First-principles data

Task: estimate the r2SCAN+U result for VOCl2 [Imm2].
Answer: site magnetic moment (max.) 0.72 μ_B, μ0M 0.00 T and energy of the lowest non-ferromagnetic order relative to the ferromagnetic state -1 meV per magnetic atom

Task: estimate the r2SCAN meta-GGA result for HfCo6 [P-6m2].
Answer: site magnetic moment (max.) 1.88 μ_B, μ0M 1.35 T, abs((N_↑ − N_↓)/(N_↑ + N_↓)) at EF 41 % and energy of the lowest non-ferromagnetic order relative to the ferromagnetic state 98.3 meV per magnetic atom

Task: estimate the r2SCAN meta-GGA result for BaMn2S3 [Cmcm].
Answer: site magnetic moment (max.) 3.77 μ_B, μ0M 0.00 T and energy of the lowest non-ferromagnetic order relative to the ferromagnetic state -450 meV per magnetic atom

Q: What does r2SCAN meta-GGA give for U2Re2Os [Cmcm]?
A: The site magnetic moment (max.) is 0.57 μ_B, the μ0M is 0.01 T and the abs((N_↑ − N_↓)/(N_↑ + N_↓)) at EF is 17 %.

Task: estimate the r2SCAN meta-GGA result for BaNiS2 [Cmcm].
Answer: site magnetic moment (max.) 1.18 μ_B, μ0M 0.00 T, abs((N_↑ − N_↓)/(N_↑ + N_↓)) at EF 0.0 % and energy of the lowest non-ferromagnetic order relative to the ferromagnetic state -106.9 meV per magnetic atom

Q: What does r2SCAN meta-GGA give for U3CS [C2] (remark: the magnetic order is undecided)?
A: The site magnetic moment (max.) is 2.10 μ_B, the μ0M is 0.43 T, the abs((N_↑ − N_↓)/(N_↑ + N_↓)) at EF is 15 % and the energy of the lowest non-ferromagnetic order relative to the ferromagnetic state is 1.5 meV per magnetic atom.

Task: estimate the r2SCAN+U result for Ba2CoTiO6 [P-3m1].
Answer: site magnetic moment (max.) 1.03 μ_B, μ0M 0.00 T and energy of the lowest non-ferromagnetic order relative to the ferromagnetic state -1 meV per magnetic atom

Q: What does r2SCAN meta-GGA give for MnFe2TiS4 [P-42m]?
A: The site magnetic moment (max.) is 4.08 μ_B, the μ0M is 0.00 T and the energy of the lowest non-ferromagnetic order relative to the ferromagnetic state is -11 meV per magnetic atom.

Task: estimate the GGA-PBE result for Ti2FeBe [Fm-3m].
Answer: site magnetic moment (max.) 0.31 μ_B, μ0M 0.03 T, abs((N_↑ − N_↓)/(N_↑ + N_↓)) at EF 4 % and energy of the lowest non-ferromagnetic order relative to the ferromagnetic state 3.3 meV per magnetic atom

Q: What does r2SCAN+rVV10 give for CsNb6I11 [P6322] (remark: the magnetic order is undecided)?
A: The site magnetic moment (max.) is 0.57 μ_B, the μ0M is 0.00 T and the energy of the lowest non-ferromagnetic order relative to the ferromagnetic state is -7 meV per magnetic atom.

Task: estimate the r2SCAN meta-GGA result for MnPdO4 [I41md].
Answer: site magnetic moment (max.) 2.38 μ_B, μ0M 0.00 T and energy of the lowest non-ferromagnetic order relative to the ferromagnetic state -36 meV per magnetic atom

Task: estimate the r2SCAN+U result for MnV2O6 [C2/m].
Answer: site magnetic moment (max.) 4.03 μ_B, μ0M 0.00 T and energy of the lowest non-ferromagnetic order relative to the ferromagnetic state -21 meV per magnetic atom

Q: What does r2SCAN meta-GGA give for Ba2LaCoO [C2/m]?
A: The site magnetic moment (max.) is 1.98 μ_B, the μ0M is 0.10 T, the abs((N_↑ − N_↓)/(N_↑ + N_↓)) at EF is 31 % and the energy of the lowest non-ferromagnetic order relative to the ferromagnetic state is 30 meV per magnetic atom.

Q: What does r2SCAN+U give for NaCa2Fe2O5 [P-1]?
A: The site magnetic moment (max.) is 3.99 μ_B, the μ0M is 0.10 T and the energy of the lowest non-ferromagnetic order relative to the ferromagnetic state is -13.5 meV per magnetic atom.

Q: What does r2SCAN+U give for Tl3FeF6 [Fm-3m]?
A: The site magnetic moment (max.) is 4.07 μ_B, the μ0M is 0.00 T and the energy of the lowest non-ferromagnetic order relative to the ferromagnetic state is -6 meV per magnetic atom.

Q: What does r2SCAN meta-GGA give for Co3Ga [Pm-3m] (remark: the magnetic order is undecided)?
A: The site magnetic moment (max.) is 1.79 μ_B, the μ0M is 1.25 T, the abs((N_↑ − N_↓)/(N_↑ + N_↓)) at EF is 67 % and the energy of the lowest non-ferromagnetic order relative to the ferromagnetic state is 0.0 meV per magnetic atom.